When Se_O in baddeleyite (ZrO2) (charge +3, spin 1/2, on the O site with 3 Zr at a mean 2.09 Å, about C1 symmetry, nucleus: Se with 2 O at 1.90 to 2.04 Å and 4 Zr at 2.58 to 3.03 Å, part of the defect and with the most spin) is calculated with HSE (remark: this charge is never the stable one; the isotropic part lacks core polarization; in a test radical the isotropic part was over 25% off the all-electron value), the isotropic ⁷⁷Se hyperfine coupling constant is 869 MHz and the ⁷⁷Se anisotropic HFCC A_dip (A∥ = A_iso + 2A_dip) is 278 MHz.